{"formula": "intermetallic Sc3Mg4Al", "sg": "Immm", "xc": "DFT-PBEsol", "calculated band gap [eV]": 0.00}